Simulation summary

rhombohedral Na3WO3F3 (space group R3) by r2SCAN (remark: doubtful) → direction-averaged hole mass mh (harmonic mean) 9.051 m₀
trigonal ScHf3C2S2 (space group P3m1) by BEEF-vdW → calculated bandgap energy 0.00 eV